Calculations on an In atom (bonded to 4 O; to 6 O without the defect; 3.71 Å from the defect) at interstitial H (charge +1; as a hydroxyl; nearest metals Zn at 2.6 Å, Zn at 2.6 Å, Zn at 2.7 Å, In at 2.9 Å and Ga at 3.1 Å) in amorphous InGaZnO4 (cooled at 270 K/ps) with LAK on r2SCAN geometries (remark: such values missed their lab check, which had only other elements; a learned potential made the glass) yield a ¹¹⁵In NMR quadrupolar coupling parameter C_Q of 240 MHz.